Calculated properties

zirconium tantalum tin selenide ZrTaSnSe$_6$ [P3m1, #156]
functional: LAK
remark: doubtful: it includes the strain energy of another functional's geometry
formation energy: -0.83 eV per atom